An In atom (with a share of the trapped electrons; neighbours O at 2.04, 2.11, 2.18 and 2.35 Å; nearest metal In at 2.94 Å; 2.14 Å from the defect) at an O vacancy (charge 0; the missing O was bonded to 4 In; nearest metals In at 1.9 Å, In at 2.1 Å, In at 2.2 Å, Ga at 3.3 Å and In at 3.6 Å) in indium gallium oxide (amorphous, 1 In per 2 Ga) was studied in r²SCAN (remark: a learned potential made the glass), where its number of s electrons gained within the atom's sphere on introducing the defect equals 0.07.

Within r2SCAN+rVV10, a vacancy of Sn beside a vacancy of S in free-standing monolayer 1T-SnS2 (remark: such values missed their lab check) is found to have a transition level (2+/0) above Ev of 0.67 eV, a transition level (2+/0) below Ec of 1.29 eV and a vacuum-aligned ε(+2/0) of -6.45 eV.

Within binary-encounter-Bethe (BEB) theory on Hartree-Fock orbitals with an ωB97M-V threshold, gaseous Y(SH)2 (name: bis(sulfanyl)yttrium) (remark: not checked against measurements; Hartree-Fock's electronic state may differ from DFT's) is found to have a k_ion (Maxwellian electrons, kBT = 2 eV) of 1.7e-15 m³/s, a k_ion (Maxwellian electrons, kBT = 3 eV) of 8.1e-15 m³/s, a k_ion (Maxwellian electrons, kBT = 5 eV) of 3.5e-14 m³/s and a k_ion (Maxwellian electrons, kBT = 10 eV) of 1.3e-13 m³/s.

Within CCSD(T)//ωB97X-D3(BJ), the gas-phase dissociative ionization e⁻ + disilazane → SiH3NHSiH2⁺ + H + 2 e⁻ (remark: not checked against measurements) is found to have a 0 K thermochemical limit for the reaction of 10.46 eV.